First-principles data

HfO6Sn2 [P42/mnm] by r2SCAN meta-GGA → bulk modulus B 214 GPa
C2CdGaHf4 [P-6m2] by GGA-PBEsol → bulk modulus B 138 GPa
Be2PoTe [P-4m2] by r2SCAN+rVV10 → bulk modulus B 57 GPa
SbSnTe [P3m1] by r2SCAN+rVV10 → bulk modulus B 34 GPa
AgCu7 [Pmmm] by r2SCAN meta-GGA → bulk modulus B 151 GPa
ReZr8 [C2/m] by r2SCAN meta-GGA → bulk modulus B 97 GPa
BaBi [P-62m] by r2SCAN+rVV10 → bulk modulus B 29 GPa
B6C [R-3m] by r2SCAN meta-GGA → bulk modulus B 221 GPa